Computed values

Compound  System  Functional  Remark  Result
otherwise H-covered diamond(110)  reaction NH3(g) → NH2* + H* (dissociative adsorption) at two bonded surface atoms (bare C and bare C), 1.07 nm² cell  transition-state theory on r²SCAN+rVV10  this method missed its lab check on barriers  common logarithm of the barrier-crossing frequency per free site, in s⁻¹, from the gas at 1 Torr and 700 °C -3.7; common logarithm of the barrier-crossing frequency per free site, in s⁻¹, from the gas at 1 Torr and 900 °C -2.7; common logarithm of the barrier-crossing frequency per free site, in s⁻¹, from the gas at 1 Torr and 1100 °C -2.0
LaF3(0001)  ligand transfer F* + BCl3 → Cl* + BFCl2, which hands Cl to a top La atom (originally bonded to 9 F; already with 1 Cl in place of as many F), 1.33 nm² cell  transition-state theory on RPBE//r²SCAN+rVV10  r2SCAN+rVV10 missed its lab check on barriers; a lower path may exist; other bonds change too  log10 of the gas-surface reaction rate per open site in s⁻¹ at 1 Torr and 350 °C, gas phase as the initial state -3.9
SiO2(101) (α-cristobalite, 4.9 single silanols/nm²)  reaction O-H* + SiH3Me → O-SiH2Me* + H2 (first ligand exchange), computational cell spanning 1.63 nm^2  transition-state theory on HSE06-D3(BJ)//r²SCAN+rVV10  r2SCAN+rVV10 missed its lab check on barriers  common logarithm of the reaction rate in s⁻¹ per open site under 1 Torr of reactant gas at 100 °C -15.5; common logarithm of the reaction rate in s⁻¹ per open site under 1 Torr of reactant gas at 200 °C -11.9; common logarithm of the reaction rate in s⁻¹ per open site under 1 Torr of reactant gas at 300 °C -9.6; common logarithm of the reaction rate in s⁻¹ per open site under 1 Torr of reactant gas at 400 °C -7.9; lg(k/s⁻¹) for passage over the barrier from the adsorbed state at 100 °C -10.0; lg(k/s⁻¹) for passage over the barrier from the adsorbed state at 200 °C -5.6
GaF3(01-12) at its fivefold site  ligand transfer F* + SiHCl(CH3)2 → H* + SiFCl(CH3)2, which hands H to a top Ga atom (originally bonded to 5 F), in-plane supercell area: 2.01 nm2  transition-state theory on r²SCAN+rVV10  this method missed its lab check on barriers; a lower path may exist; the products lie above the transition state  log10 of the gas-surface reaction rate per open site in s⁻¹ at 1 Torr and 250 °C, gas phase as the initial state 2.5; log10 of the gas-surface reaction rate per open site in s⁻¹ at 1 Torr and 350 °C, gas phase as the initial state 2.0; lg(k/s⁻¹) at 150 °C, reactant already adsorbed 2.0; lg(k/s⁻¹) at 250 °C, reactant already adsorbed 3.9; lg(k/s⁻¹) at 350 °C, reactant already adsorbed 5.2
amorphous Si2N2O terminated with 1.7 NH2, 3.4 OH and 3.4 NH groups per nm²  etch step (*NH)2(*O)SiF + HF(g) → (*NH)2SiF2 + *OH (HF breaking the Si-O back bond, with a neighbouring group of the surface as the proton's relay), Si–F = 1.59 Å, Si–O = 1.64 Å and Si–N = 1.69/1.71 Å at the reacting Si before scission of its 1.64 Å bond, 1.18 nm² supercell  transition-state theory on r²SCAN+rVV10  this method missed its lab check on barriers; its edge-sharing tetrahedra may be unusually reactive; one patch of a glass that a learned potential made; one site of one small amorphous model; the surface is metastable, as it has a lower form  log10 of the elementary-step rate per free surface site in s⁻¹ from the gas at p = 1 Torr and T = 250 °C -3.9; log10 of the elementary-step rate per free surface site in s⁻¹ from the gas at p = 1 Torr and T = 600 °C -1.0; log10 of the rate constant in s⁻¹ for passage from the adsorbed state through the TS at 25 °C -15.4; log10 of the rate constant in s⁻¹ for passage from the adsorbed state through the TS at 250 °C -2.9; log10 of the rate constant in s⁻¹ for passage from the adsorbed state through the TS at 600 °C 3.7
(0001) face of 4H-SiC with one hydrogen atom bonded to every surface silicon atom  etch step (*C)3Si• + C2F6(g) → (*C)3SiF + CF3(CF2)(g) (the dangling bond taking F from C2F6), lateral cell size: 0.98 nm²  transition-state theory on HSE06-D3(BJ)//r²SCAN+rVV10 with a ωB97M-V cluster correction  r2SCAN+rVV10 missed its lab check on barriers; on the hexagonally stacked one of this polytype's two terraces; semilocal DFT tends to lower or remove radicals' barriers  log10 of the elementary-step rate per free surface site in s⁻¹ from the gas at p = 1 Torr and T = 25 °C -15.3; log10 of the elementary-step rate per free surface site in s⁻¹ from the gas at p = 1 Torr and T = 250 °C -7.8; log10 of the elementary-step rate per free surface site in s⁻¹ from the gas at p = 1 Torr and T = 600 °C -3.6; log10 of the rate constant in s⁻¹ for passage from the adsorbed state through the TS at 25 °C -6.5; log10 of the rate constant in s⁻¹ for passage from the adsorbed state through the TS at 250 °C 1.7
dimerized Si(100)-(2×1) with one terminal Si-Br bond per dimer atom  etch step (*Si)2(*SiBr)SiBr + HF(g) → (*Si)2SiBrF + *SiHBr (HF breaking the Si-Si dimer bond), lateral cell size: 1.18 nm²  transition-state theory on rev-vdW-DF2//r²SCAN+rVV10  r2SCAN+rVV10 missed its lab check on barriers  log10 of the elementary-step rate per free surface site in s⁻¹ from the gas at p = 1 Torr and T = 25 °C -23.5; log10 of the elementary-step rate per free surface site in s⁻¹ from the gas at p = 1 Torr and T = 250 °C -12.2; log10 of the elementary-step rate per free surface site in s⁻¹ from the gas at p = 1 Torr and T = 600 °C -6.0; log10 of the rate constant in s⁻¹ for passage from the adsorbed state through the TS at 25 °C -16.3
otherwise bare InN(10-10)  reaction H2O(g) + CH3* → OH* + CH4(g) (exchange with a surface group; the molecule's H atom bonds to the surface group's C atom, and the rest of the molecule stays on the surface) at a surface In atom, H bonded to a neighbouring N, A = 1.61 nm² per cell  transition-state theory on rev-vdW-DF2//r²SCAN+rVV10  not checked against measurements  common logarithm of the barrier-crossing frequency per free site, in s⁻¹, from the gas at 1 Torr and 400 °C 2.1; common logarithm of the barrier-crossing frequency per free site, in s⁻¹, from the gas at 1 Torr and 550 °C 2.2; common logarithm of the barrier-crossing frequency per free site, in s⁻¹, from the gas at 1 Torr and 700 °C 2.4; common logarithm of the rate constant in s⁻¹ for the adsorbed reactant to cross the barrier at 400 °C 7.6; common logarithm of the rate constant in s⁻¹ for the adsorbed reactant to cross the barrier at 550 °C 8.5; common logarithm of the rate constant in s⁻¹ for the adsorbed reactant to cross the barrier at 700 °C 9.2